zincite (zinc oxide), Co-on-Zn substitution (Co_Zn), charge state +1, 4 unpaired electrons, free-carrier scattering neglected, defect concentration 1 × 10²⁰ cm⁻³ / HSE06 (partly with r2SCAN force constants) + T-matrix and Boltzmann transport (remark: the same calculation in r2SCAN missed its lab check on dopants that give free carriers; leaves out scattering by the defect's spin or reorientation; the change in the bonds probably reaches beyond the atoms calculated) / mean phonon-defect scattering rate τ⁻¹ at 1.5 THz from the mass perturbation V_M alone 0.0083 ns⁻¹ / mean phonon-defect scattering rate τ⁻¹ at 2 THz from the mass perturbation V_M alone 0.029 ns⁻¹ / mean phonon-defect scattering rate τ⁻¹ at 3 THz from the mass perturbation V_M alone 0.38 ns⁻¹ / mean phonon-defect scattering rate τ⁻¹ at 4 THz from the mass perturbation V_M alone 0.82 ns⁻¹
rhombohedral ZnInGaO4 (indium gallium zinc oxide) (R3m), Al-on-Ga substitution (Al_Ga), ordered cell, neutral defect density 1e20 cm⁻³ / PBEsol (partly with r2SCAN force constants) + T-matrix and Boltzmann transport (remark: the same calculation in r2SCAN missed its lab check; the real, disordered material conducts heat much less well) / mean phonon-defect scattering rate τ⁻¹ at 1.5 THz from the mass perturbation V_M alone 0.20 ns⁻¹ / mean phonon-defect scattering rate τ⁻¹ at 3 THz from the mass perturbation V_M alone 1.0 ns⁻¹
wurtzite indium nitride, Si-on-In substitution (Si_In), N_defect = 1e20 cm^-3, charge state +1, free-carrier scattering omitted / r2SCAN + T-matrix and Boltzmann transport (remark: this method missed its lab check on dopants that give free carriers) / mean phonon-defect scattering rate τ⁻¹ at 0.5 THz from the mass perturbation V_M alone 0.011 ns⁻¹ / mean phonon-defect scattering rate τ⁻¹ at 1 THz from the mass perturbation V_M alone 0.17 ns⁻¹ / mean phonon-defect scattering rate τ⁻¹ at 1.5 THz from the mass perturbation V_M alone 0.79 ns⁻¹ / mean phonon-defect scattering rate τ⁻¹ at 2 THz from the mass perturbation V_M alone 2.3 ns⁻¹ / mean phonon-defect scattering rate τ⁻¹ at 3 THz from the mass perturbation V_M alone 19 ns⁻¹ / mean phonon-defect scattering rate τ⁻¹ at 4 THz from the mass perturbation V_M alone 48 ns⁻¹
zinc-blende GaSb (F-43m), N on Sb's site, neutral, 1e20 defects/cm³ / PBEsol (partly with r2SCAN force constants) + T-matrix and Boltzmann transport (remark: the same calculation in r2SCAN missed its lab check; the host's gap nearly or wholly closes in this functional; sensitive to a small gap between the defect's levels) / mean phonon-defect scattering rate τ⁻¹ at 0.5 THz from the mass perturbation V_M alone 0.050 ns⁻¹ / mean phonon-defect scattering rate τ⁻¹ at 1 THz from the mass perturbation V_M alone 0.91 ns⁻¹ / mean phonon-defect scattering rate τ⁻¹ at 1.5 THz from the mass perturbation V_M alone 8.6 ns⁻¹ / mean phonon-defect scattering rate τ⁻¹ at 2 THz from the mass perturbation V_M alone 32 ns⁻¹ / mean phonon-defect scattering rate τ⁻¹ at 3 THz from the mass perturbation V_M alone 16 ns⁻¹
zinc-blende ZnSe (F-43m), In-on-Zn substitution (In_Zn), N_defect = 1e20 cm^-3, charge state +1, free-carrier scattering omitted / HSE06 (partly with r2SCAN force constants) + T-matrix and Boltzmann transport (remark: the same calculation in r2SCAN missed its lab check on dopants that give free carriers) / mean phonon-defect scattering rate τ⁻¹ at 0.5 THz from the mass perturbation V_M alone 0.012 ns⁻¹ / mean phonon-defect scattering rate τ⁻¹ at 1 THz from the mass perturbation V_M alone 0.32 ns⁻¹ / mean phonon-defect scattering rate τ⁻¹ at 1.5 THz from the mass perturbation V_M alone 5.8 ns⁻¹ / mean phonon-defect scattering rate τ⁻¹ at 2 THz from the mass perturbation V_M alone 19 ns⁻¹ / mean phonon-defect scattering rate τ⁻¹ at 3 THz from the mass perturbation V_M alone 11 ns⁻¹
4H-silicon carbide (P6_3mc), Al-on-C substitution (Al_C), 4H, Al displaced from the h C lattice site like an interstitial adjacent to a vacancy, +3 charge state, 2 unpaired electrons, no free-carrier scattering, defect density 1×10²⁰ /cm³ / PBEsol (partly with r2SCAN force constants) + T-matrix and Boltzmann transport (remark: the same calculation in r2SCAN missed its lab check on dopants that give free carriers; leaves out scattering by the defect's spin or reorientation; from a small supercell, whose images affect the defect strongly) / mean phonon-defect scattering rate τ⁻¹ at 2 THz from the mass perturbation V_M alone 0.024 ns⁻¹ / mean phonon-defect scattering rate τ⁻¹ at 3 THz from the mass perturbation V_M alone 0.13 ns⁻¹ / mean phonon-defect scattering rate τ⁻¹ at 4 THz from the mass perturbation V_M alone 0.45 ns⁻¹ / mean phonon-defect scattering rate τ⁻¹ at 6 THz from the mass perturbation V_M alone 3.3 ns⁻¹ / mean phonon-defect scattering rate τ⁻¹ at 8 THz from the mass perturbation V_M alone 18 ns⁻¹ / mean phonon-defect scattering rate τ⁻¹ at 12 THz from the mass perturbation V_M alone 9.8 ns⁻¹
β-gallium oxide, K-on-Ga substitution (K_Ga), octahedral Ga site, -2 charge state, free-carrier scattering neglected, defect concentration 1×10²⁰ cm⁻³ / HSE06 (partly with r2SCAN force constants) + T-matrix and Boltzmann transport (remark: the same calculation in r2SCAN missed its lab check on dopants that give free carriers) / mean phonon-defect scattering rate τ⁻¹ at 1.5 THz from the mass perturbation V_M alone 0.076 ns⁻¹ / mean phonon-defect scattering rate τ⁻¹ at 2 THz from the mass perturbation V_M alone 0.27 ns⁻¹ / mean phonon-defect scattering rate τ⁻¹ at 3 THz from the mass perturbation V_M alone 1.3 ns⁻¹ / mean phonon-defect scattering rate τ⁻¹ at 4 THz from the mass perturbation V_M alone 8.4 ns⁻¹ / mean phonon-defect scattering rate τ⁻¹ at 6 THz from the mass perturbation V_M alone 25 ns⁻¹
ZB indium arsenide, Co-on-In substitution (Co_In), charge state -1, 3 unpaired electrons, free-carrier scattering neglected, defect concentration 1 × 10²⁰ cm⁻³ / HSE06 (partly with r2SCAN force constants) + T-matrix and Boltzmann transport (remark: the same calculation in r2SCAN missed its lab check on dopants that give free carriers; leaves out scattering by the defect's spin or reorientation) / mean phonon-defect scattering rate τ⁻¹ at 0.5 THz from the mass perturbation V_M alone 0.013 ns⁻¹ / mean phonon-defect scattering rate τ⁻¹ at 1 THz from the mass perturbation V_M alone 0.29 ns⁻¹ / mean phonon-defect scattering rate τ⁻¹ at 1.5 THz from the mass perturbation V_M alone 3.4 ns⁻¹ / mean phonon-defect scattering rate τ⁻¹ at 2 THz from the mass perturbation V_M alone 20 ns⁻¹
diamond cubic Si (Fd-3m), Rh on Si's site, charge -1, no free-carrier scattering, 1e20 defects/cm³ / r2SCAN + T-matrix and Boltzmann transport (remark: this method missed its lab check on dopants that give free carriers; rough, as its electronic state depends on the k-points; its structure depends on the supercell's size) / mean phonon-defect scattering rate τ⁻¹ at 1 THz from the mass perturbation V_M alone 0.22 ns⁻¹ / mean phonon-defect scattering rate τ⁻¹ at 1.5 THz from the mass perturbation V_M alone 1.4 ns⁻¹ / mean phonon-defect scattering rate τ⁻¹ at 2 THz from the mass perturbation V_M alone 7.0 ns⁻¹ / mean phonon-defect scattering rate τ⁻¹ at 3 THz from the mass perturbation V_M alone 210 ns⁻¹ / mean phonon-defect scattering rate τ⁻¹ at 4 THz from the mass perturbation V_M alone 93 ns⁻¹ / mean phonon-defect scattering rate τ⁻¹ at 6 THz from the mass perturbation V_M alone 55 ns⁻¹
cubic ZnTe (zinc telluride) (F-43m), F-on-Te substitution (F_Te), q = +1, F relaxed off-site, no electron–phonon scattering, defect density 1e20 cm⁻³ / r2SCAN + T-matrix and Boltzmann transport (remark: this method missed its lab check on dopants that give free carriers) / mean phonon-defect scattering rate τ⁻¹ at 0.5 THz from the mass perturbation V_M alone 0.060 ns⁻¹ / mean phonon-defect scattering rate τ⁻¹ at 1 THz from the mass perturbation V_M alone 1.1 ns⁻¹ / mean phonon-defect scattering rate τ⁻¹ at 1.5 THz from the mass perturbation V_M alone 7.8 ns⁻¹ / mean phonon-defect scattering rate τ⁻¹ at 2 THz from the mass perturbation V_M alone 29 ns⁻¹
rutile tin dioxide, P-on-O substitution (P_O), 1E20 defects/cm3 of charge +3, P shifted off its lattice site (interstitial-like, adjacent vacancy), phonon scattering by carriers not included / PBEsol (partly with r2SCAN force constants) + T-matrix and Boltzmann transport (remark: the same calculation in r2SCAN missed its lab check on dopants that give free carriers) / mean phonon-defect scattering rate τ⁻¹ at 1.5 THz from the mass perturbation V_M alone 0.014 ns⁻¹ / mean phonon-defect scattering rate τ⁻¹ at 2 THz from the mass perturbation V_M alone 0.044 ns⁻¹ / mean phonon-defect scattering rate τ⁻¹ at 3 THz from the mass perturbation V_M alone 0.47 ns⁻¹ / mean phonon-defect scattering rate τ⁻¹ at 4 THz from the mass perturbation V_M alone 6.3 ns⁻¹ / mean phonon-defect scattering rate τ⁻¹ at 6 THz from the mass perturbation V_M alone 18 ns⁻¹ / mean phonon-defect scattering rate τ⁻¹ at 8 THz from the mass perturbation V_M alone 6.7 ns⁻¹
zinc-blende InP (F-43m), Cl on P's site, neutral, Cl relaxed off the site, like an interstitial beside a vacancy, 1e20 defects/cm³ / r2SCAN + T-matrix and Boltzmann transport (remark: this method missed its lab check; rough, as an atom is too loosely held to be harmonic) / mean phonon-defect scattering rate τ⁻¹ at 0.5 THz from the mass perturbation V_M alone 7.7e-05 ns⁻¹ / mean phonon-defect scattering rate τ⁻¹ at 1 THz from the mass perturbation V_M alone 0.0016 ns⁻¹ / mean phonon-defect scattering rate τ⁻¹ at 1.5 THz from the mass perturbation V_M alone 0.015 ns⁻¹ / mean phonon-defect scattering rate τ⁻¹ at 2 THz from the mass perturbation V_M alone 0.069 ns⁻¹ / mean phonon-defect scattering rate τ⁻¹ at 3 THz from the mass perturbation V_M alone 0.041 ns⁻¹
zinc-blende GaAs (F-43m), Au on Ga's site, neutral, 2 unpaired electrons, 1e20 defects/cm³ / HSE06 (partly with r2SCAN force constants) + T-matrix and Boltzmann transport (remark: the same calculation in r2SCAN missed its lab check; leaves out scattering by the defect's spin or reorientation; rough, as its electronic state depends on the k-points) / mean phonon-defect scattering rate τ⁻¹ at 0.5 THz from the mass perturbation V_M alone 0.038 ns⁻¹ / mean phonon-defect scattering rate τ⁻¹ at 1 THz from the mass perturbation V_M alone 1.0 ns⁻¹ / mean phonon-defect scattering rate τ⁻¹ at 1.5 THz from the mass perturbation V_M alone 20 ns⁻¹ / mean phonon-defect scattering rate τ⁻¹ at 2 THz from the mass perturbation V_M alone 69 ns⁻¹ / mean phonon-defect scattering rate τ⁻¹ at 3 THz from the mass perturbation V_M alone 25 ns⁻¹ / mean phonon-defect scattering rate τ⁻¹ at 4 THz from the mass perturbation V_M alone 7.9 ns⁻¹
c-boron nitride, Fe-on-B substitution (Fe_B), charge state -2, 3 unpaired electrons, free-carrier scattering neglected, defect concentration 1 × 10²⁰ cm⁻³ / HSE06 (partly with r2SCAN force constants) + T-matrix and Boltzmann transport (remark: the same calculation in r2SCAN missed its lab check on dopants that give free carriers; leaves out scattering by the defect's spin or reorientation; from a small supercell, whose images affect the defect strongly) / mean phonon-defect scattering rate τ⁻¹ at 3 THz from the mass perturbation V_M alone 0.33 ns⁻¹ / mean phonon-defect scattering rate τ⁻¹ at 4 THz from the mass perturbation V_M alone 1.2 ns⁻¹ / mean phonon-defect scattering rate τ⁻¹ at 6 THz from the mass perturbation V_M alone 11 ns⁻¹ / mean phonon-defect scattering rate τ⁻¹ at 8 THz from the mass perturbation V_M alone 100 ns⁻¹ / mean phonon-defect scattering rate τ⁻¹ at 12 THz from the mass perturbation V_M alone 170 ns⁻¹ / mean phonon-defect scattering rate τ⁻¹ at 16 THz from the mass perturbation V_M alone 71 ns⁻¹
diamond-cubic germanium (Fd-3m), substitutional Te atom (Te_Ge), neutral, defect concentration 1 × 10²⁰ cm⁻³ / PBEsol (partly with r2SCAN force constants) + T-matrix and Boltzmann transport (remark: the same calculation in r2SCAN missed its lab check; from a small supercell, whose images affect the defect strongly; the host's gap nearly or wholly closes in this functional; the force constants are rough) / mean phonon-defect scattering rate τ⁻¹ at 0.5 THz from the mass perturbation V_M alone 0.0084 ns⁻¹ / mean phonon-defect scattering rate τ⁻¹ at 1 THz from the mass perturbation V_M alone 0.18 ns⁻¹ / mean phonon-defect scattering rate τ⁻¹ at 1.5 THz from the mass perturbation V_M alone 2.6 ns⁻¹ / mean phonon-defect scattering rate τ⁻¹ at 2 THz from the mass perturbation V_M alone 16 ns⁻¹ / mean phonon-defect scattering rate τ⁻¹ at 3 THz from the mass perturbation V_M alone 9.3 ns⁻¹ / mean phonon-defect scattering rate τ⁻¹ at 4 THz from the mass perturbation V_M alone 4.0 ns⁻¹